DFT results

In(NH2OH)(OH)(H2O)4²⁺ (aq), octahedral, singlet, ligand bound by 1 O on N, protonated at amine N; ligand, in any protonation state: hydroxylamine / B3LYP-D4/C-PCM with no outer waters / bond length from In to the ligand's O on N 2.161 Å / In–OH bond length 2.079 angstrom / shortest bond distance between indium and an aqua ligand 2.233 angstrom / d_max(In–OH2) 2.263 angstrom